With RPBE on r2SCAN+rVV10 geometries, we obtain for a ferroelectric o-phase (Pca21) Hf0.5Zr0.5O2 (001) layer between two grounded Mo (110) contacts (8 cation planes thick, ordered alloy, bcc Mo strained to fit the film, abrupt single-domain model, polarization counted from cubic fluorite, with La in place of all the outermost cations and 1/2 O removed for each outermost cation at its top interface, at the bottom electrode) (remark: the same calculation in r2SCAN+rVV10 missed its lab check; includes any change in the interface's bonding) a change in the electron barrier on polarization switching (pointing away from the electrode minus toward it) of 0.13 eV.
With r2SCAN-D4/SMD//B3LYP-D4, we obtain for the aqueous cleavage of the Si-O bond of Si(C(CH3)3)(OH)2-OSiH3 (a cluster model of a low-k film or a silane's monolayer) by F⁻ (plus 3 explicit H2O, etchant conc. 1 M, proceeding associatively) (remark: this method missed its lab check) a Gibbs energy of the reactant complex relative to the separated reactants (25 °C) of 11.0 kJ/mol, a Gibbs energy of the first transition state relative to the separated reactants (Si-F forms, 25 °C) of 63.6 kJ/mol, a Gibbs energy of the intermediate relative to the separated reactants (adduct, 25 °C) of 47.8 kJ/mol, a Gibbs energy of the second transition state relative to the separated reactants (Si-O breaks, 25 °C) of 77.3 kJ/mol and a Gibbs energy of the product complex relative to the separated reactants (25 °C) of 21.0 kJ/mol.
With DFT (r2SCAN), we obtain for an O atom (bonded to 1 Ga and 2 Zn at 1.84 to 1.95 Å) in amorphous In-Ga-Zn oxide (In:Ga:Zn = 1:1:2) (defect-free, quenched sample 2) (remark: such values missed their lab check; a learned potential made the glass) a quadrupole coupling C_Q of ¹⁷O of 3.65 MHz and a field-gradient asymmetry η of 0.37.
Calculations on electron ionization of gaseous Sc(NH2)3 with neutral loss of Sc(NH2)2 to leave NH2⁺ and 2 free electrons with r2SCAN-D4//ωB97X-D3(BJ) (remark: not checked against measurements) yield a thermochemical threshold energy at 0 K of 15.30 eV.
With ωB97M-V/SMD//B3LYP-D4, we obtain for HBr + Si(OH)3(OAl(OH)2(H2O)) → Si(OH)4 + AlBr(OH)2(H2O) (in water) (1 M undissociated species in pure water, implicit solvent only) (remark: checked against only a few measurements) a Gibbs energy of reaction at 25 °C of -20.6 kJ/mol and an electronic energy of reaction of -14.2 kJ/mol.
Calculations on gaseous BO(OH)⁺ (doublet, cation of: hydroxooxoboron) with ωB97X-D3(BJ) yield a harmonic wavenumber (mode 1 of 6 in ascending order) of 392 cm-1, a harmonic wavenumber (mode 2 of 6 in ascending order) of 408 cm-1, a harmonic wavenumber (mode 3 of 6 in ascending order) of 591 cm-1, a harmonic wavenumber (mode 4 of 6 in ascending order) of 1012 cm-1, a harmonic wavenumber (mode 5 of 6 in ascending order) of 1955 cm-1 and a harmonic wavenumber (mode 6 of 6 in ascending order) of 3734 cm-1.
With DFT (r2SCAN), we obtain for Pca21-phase HfO2 with W on 6.25% and vacancies on 3.12% of the cation sites, the vacancies compensating the dopant charge (stress-free, one Hf29W2O64 SQS, homogeneous ferroelectric reversal along the tetragonal-mediated path) (remark: the same calculation in r2SCAN+rVV10 missed its lab check; the tetragonal structure is distorted; real films switch at far lower fields) an intrinsic coercive field from the path's steepest slope (forward) of 11.5 MV/cm and an intrinsic coercive field from the path's steepest slope (backward) of 12.3 MV/cm.
Calculations on CuInP2S6-structured CuInP2S6 in the monolayer limit (initially polar structure relaxed under +1% biaxial strain, P pointing up) with PBEsol with spin-orbit coupling (remark: not checked against measurements) yield a valence band maximum relative to the vacuum above (at Γ) of -5.860 eV and a conduction band minimum relative to the vacuum above (at Γ) of -4.229 eV.
Calculations on an interstitial Co atom (Co_i) in 2H-WSe2 (P63/mmc) with G0W0 from r2SCAN + r2SCAN+rVV10 relaxation energies (remark: a lower state may be missing; less sure for a partly filled d or f shell; a charge may not be stable; a doubtful quasiparticle; not converged with the cell's size; not checked against measurements) yield a transition level above valence band (0/-1) of 0.93 eV.
With LAK, we obtain for C on N's site in a stack of orthorhombic Hf0.5Zr0.5O2 between TiN(111) electrodes with 5.6 more O per nm² (1.1 Å inside the electrode from interface 1, at a site bonded to 6 Ti, 6.3×10¹³ per cm²) (remark: one site in one model; not checked against measurements) a formation energy at the electrode's Fermi level (against graphite and N2 molecules) of 1.46 eV.
With DFT (r2SCAN), we obtain for an interstitial Cl atom (Cl_i) in ZrSi (Cmcm) (remark: not checked against measurements) a formation energy relative to that of Cl's most stable site (extreme Zr-rich limit, where a native defect costs no energy) of 4.89 eV, a formation energy relative to that of Cl's most stable site (extreme Si-rich limit, where a native defect costs no energy) of 2.38 eV and a formation energy relative to that of Cl's most stable site (chemical potentials midway between their two extremes) of 2.94 eV.
Calculations on the reaction Mo(PhMe)2(g) + 7 chd(g) → Mo(s) + 28/3 C6H6(g) + 8 H2(g) (chd: 1,3-cyclohexadiene) with CCSD(T) with measured sublimation enthalpies yield a reaction enthalpy at 298 K of -2.06 eV.
Calculations on a Cl atom (in Cl3MoO; bonded to Mo, and to Co of the surface; one of 2 alike) of the adsorbed product of the step MoOCl4 → MoOCl3* + Cl* on pristine Co(0001) (adsorbate coverage of 1.19 per nm²) with r2SCAN ΔSCF on r2SCAN+rVV10 geometries (remark: its lab check passed, but had no case like this; the product may have lower forms) yield a core-level Cl 2p3/2 binding energy (from the Fermi level, calibrated to one measured line) of 198.46 eV.
Calculations on gaseous Mo(dmae) (name: (2-dimethylaminoethoxo)molybdenum) with B2GP-PLYP-D3(BJ)//ωB97X-D3(BJ) (remark: not checked against measurements) yield a vertical ionization energy of 5.62 eV and an adiabatic ionization energy of 5.22 eV.
Calculations on MgO (Fm-3m) (in shear on (111) along [11-2], other stresses relaxed) with RPBE yield a true shear stress (at 1.4% shear strain) of 1.32 GPa, a true shear stress (at 3.5% shear strain) of 3.34 GPa, a true shear stress (at 7% shear strain) of 6.71 GPa, a true shear stress (at 10.5% shear strain) of 9.96 GPa, a true shear stress (at 14% shear strain) of 12.9 GPa and a true shear stress (at 17.5% shear strain) of 15.6 GPa.
With hybrid DFT (HSE06), we obtain for a vacancy of O in HfO2 (Pca21) (charge +1, spin 1/2, on the O site with 3 Hf at a mean 2.10 Å, about C1 symmetry, nucleus: O with 4 Hf at 2.09 to 2.34 Å, 4.49 Å from the atom with the most spin) (remark: the electron may be partly the host's own) an isotropic ¹⁷O hyperfine coupling a of -13.3 MHz, an axial ¹⁷O hyperfine coupling b (A∥ = a + 2b) of -4.06 MHz, a net spin on the atom (in its Voronoi cell) of 0.065 electrons, a net s spin on the atom (in its PAW sphere) of 0.002 electrons and a net p spin on the atom (in its PAW sphere) of 0.016 electrons.
With B2GP-PLYP-D3(BJ)//ωB97X-D3(BJ), we obtain for the electron-induced ionization and fragmentation of an isolated Ca(O2CH) molecule into atomic calcium and a rearranged O2CH⁺ ion (2 outgoing electrons) (remark: not checked against measurements) a thermochemical threshold energy at 0 K of 12.15 eV.
With DFT (r2SCAN), we obtain for IrAl (CsCl prototype), Σ3 (112)[1-10] symmetric tilt grain boundary, Al on Ir site (substituting on the most open Ir site, one antisite atom per 0.88 nm²) (remark: not checked against measurements) a segregation energy from a substitutional site in bulk IrAl (negative if bound) of 0.11 eV.
Calculations on the Ta_Cu-C_i pair in Cu (Fm-3m) (108-site supercell, pair separation 4.10 Å, 1 common host neighbor, C coordinated by 6 Cu) with PBEsol on rescaled r2SCAN geometries (remark: not checked against measurements) yield a binding energy (positive if they attract) of -0.005 eV.
Calculations on XeF2 adsorbed on the bare (111) facet of Pt (molecular adsorption, coverage 0.94 nm⁻²) with r2SCAN+rVV10 (remark: a lower site may have been missed; at best metastable, as a reacted form is lower in r2SCAN+rVV10) yield a deformation energy of the surface of 0.01 eV, a deformation energy of the adsorbate of 0.04 eV, an interaction energy of the deformed adsorbate and surface of -0.55 eV, a nonlocal dispersion term of the adsorption energy of -0.28 eV, a zero-point energy change on adsorption of 0.00 eV and a highest harmonic wavenumber of the adsorbate of 509 cm-1.
Calculations on an O atom (bonded to 1 In, 1 Ga and 2 Zn at 1.85 to 2.12 Å) in amorphous In-Ga-Zn oxide (In:Ga:Zn = 1:3:6) (defect-free, quenched sample 2) with HSE06 on r2SCAN geometries (remark: such values missed their lab check; a learned potential made the glass) yield a quadrupole coupling C_Q of ¹⁷O of 2.37 MHz.
Calculations on P substituting for O (P_O) in Pb2ZrTiO6 (R3m) (Wyckoff 9b, neighbors Zr ×1, Ti ×1, Pb ×1, avg. distance 2.19 Å) with DFT (r2SCAN) yield a distance from the P atom to its nearest neighbour, O (charge +5) of 1.56 Å, a displacement of the P atom from the lattice site (charge +5) of 1.96 Å, a distance from the P atom to its nearest neighbour, O (charge +3) of 1.62 Å, a displacement of the P atom from the lattice site (charge +3) of 1.04 Å, a distance from the P atom to its nearest neighbour, Ti (charge -1) of 2.30 Å and a displacement of the P atom from the lattice site (charge -1) of 0.30 Å.
Calculations on full-Heusler YPd2Sn (r2SCAN-relaxed structure) with LAK + Boltzmann transport with a constant mean free path (remark: the same calculation in r2SCAN missed its lab check; the lattice has imaginary phonons at 295 K in one or more functionals) yield an apparent carrier density from the size of the mean Hall coefficient at 295 K of 1.65 ×10²² cm⁻³ and a Hall mobility at 295 K per nm of mean free path of 2.63 cm²/(V s).
With RPBE//rev-vdW-DF2, we obtain for CH3NCH* → CH2NCH* + H* on the N-terminated ε-TaN(10-11) surface an activation barrier from the adsorbed reactant of 1.37 eV.